Computed values

At the r2SCAN meta-GGA level, HfZrW2C4 (space group P2/m) shows a lattice constant a of 5.505 Å, a lattice constant b of 3.175 Å, a lattice constant c of 5.519 Å, a density of 12.51 g/cm³, a mean distance to the nearest neighbour of 2.223 Å and a β of the conventional cell of 109.4 °. According to DFT-LDA, V2TaNbO8 (space group Cmm2) (treated as non-magnetic) has a density of states within about 0.4 eV of the Fermi level of 0.638 states/eV per atom. At the rVV10 level, krypton (Kr) (space group Fm-3m) (pressurized to 6 GPa) shows a mean electron mass of 0.34 m_e. When Kr (solid, Fm-3m) at ambient pressure is measured, the electron mass is 0.5 m_e (from Wannier series of methyl iodide impurity, impurity absorption spectra). At the r²SCAN+rVV10 level, NbW3C4 (space group Fmm2) shows a density of states within about 0.2 eV of the Fermi level of 0.334 states/eV per atom. According to HSE06 hybrid DFT, Y4SiPTeSe (space group Imma) (C2/m order with 50% unlike pairs) (remark: doubtful: it includes the strain energy of another functional's geometry) has an energy of formation of -1.7 eV/atom. At the r2SCAN meta-GGA level, Pt3AgCu4 (space group P2/m) (remark: doubtful: it includes the strain energy of another functional's geometry) shows an energy of formation of -0.1 eV/atom. At the DFT (PBEsol) level, In3AlNAs3 (space group P3m1) ((0001)-plane biaxial strain: -1.2%) shows a volume of 23 Å³/atom. According to HSE06 hybrid DFT, wolframite-type indium orthotantalate (biaxially strained by +2% in the (010) plane, cell otherwise fixed) has a calculated band gap of 5.0 eV. At the HSE06 hybrid DFT level, TiSe (space group P63/mmc) shows a density of states within about 0.2 eV of the Fermi level of 0.344 states/eV per atom. According to HLE16, Li9NSe3 (space group Pm-3m) has a mean electronic relative permittivity of 4.036, an onset of strong absorption (10 per μm) of 4.660 eV, a reflectance at 589 nm of 12.48 %, a refractive index at 589 nm of 2.093, an extinction coefficient at 589 nm of 0.000 and a refractive index at 193 nm of 2.218. At the WC level, Mo3Co4Sn2 (space group P-3m1) (+3.38% shear strain between [1-100] and [0001]) shows a net moment of 0.7 μB/atom. At the r2SCAN meta-GGA level, ZnSnBi2 (space group P4/mmm) shows a density of 9.268 g/cm³, a mean distance to the nearest neighbour of 3.214 Å, a lattice constant a of 3.963 Å, a lattice constant c of 6.869 Å and a mean distance from the Zn site to its 10 nearest neighbours of 3.256 Å. At the HSE06+D3(BJ) level, TaMo4Se10 (space group P1) (pressurized to 1.5 GPa) shows a calculated band gap of 0.0 eV. According to DFT (PBEsol), Mg4S2SeTe (space group P3m1) (-2% biaxial strain in the (0001) plane) (remark: doubtful) has a mean electronic relative permittivity of 4.796 and a long-wavelength refractive index (mean over directions) of 2.190. According to PET-OMat-S (machine-learned potential), BaCu2P2 (space group I4/mmm) has a volume of 19 Å³/atom. According to r2SCAN meta-GGA, chalcostibite copper antimony disulphide (-1.2% strain applied along the [010] axis) has an energy relative to the unstrained cell of 0.811 meV/atom and a uniaxial stress, positive in tension of -1.000 GPa. At the rVV10 level, C6H14CuN4O12 (space group P-1) shows a net moment of 0.0 μB/atom. At the DFT (PBEsol) level, RbNa2Tl3I6 (space group C2/m) shows a volume of 39 Å³/atom. At the DFT (PBEsol) level, BaLaFeHfO6 (space group I-4) (remark: not the ground state) shows a largest spin moment on one atom of 3.978 μB and a median energy of the optical transitions of 6.850 eV. At the r2SCAN meta-GGA level, Ca4Ag4Bi3Sb (space group I4mm) (remark: without LO-TO splitting) shows a top optical phonon of 169 cm-1. According to PBEsol0, In2Ga2B4AsP7 (space group P1) (ordering with P1 symmetry, 17% of pairs unlike) (remark: doubtful: it includes the strain energy of another functional's geometry) has an energy relative to the P1 order with 32% unlike pairs of 5.115 meV/atom. At the DFT (PBEsol) level, Te2SeSO8 (space group Cm) shows a volume of 15 Å³/atom. At the PET-OMat-S (machine-learned potential) level, LaNiRuSi2 (space group P4/nmm) shows an energy of formation of -0.8 eV/atom. According to DFT-LDA, Ca2Ni2Cu (space group Immm) has an energy of formation of -0.1 eV/atom. At the r2SCAN meta-GGA level, Ta2V3W (space group R-3m) ((11-20)-plane biaxial strain: +1%) (remark: doubtful: the average over energy may be far from the value at the Fermi level itself, and can even change the other way) shows a density of states within about 0.2 eV of the Fermi level of 0.503 states/eV per atom. At the HSE06 hybrid DFT level, Ti2Rh4Ni2B (space group I4/mmm) (+2% strain applied along the [110] axis) shows a volume of 13 Å³/atom. At the mBEEF level, Rb2CuCrCl6 (space group P-3m1) (spins up-up-down) shows a net moment of 0.1 μB/atom. At the DFT (PBEsol) level, Ni5Au2Sb (space group I4/mmm) shows a bulk modulus of 196 GPa. According to rev-vdW-DF2, SnPt4S3Se7 (space group P3m1) (-2.25% biaxial strain in the (0001) plane) has a volume of 21 Å³/atom. At the r2SCAN meta-GGA level, Mn2RuAuSb2 (space group P-4m2) shows a net moment of 1.3 μB/atom. At the DFT (PBEsol) level, Ba3SiCl2 (space group Immm) shows a volume of 34 Å³/atom. According to WC, ZrIr2Co (space group P4/mmm) has a mean Fermi velocity of 3.803 10⁵ m/s.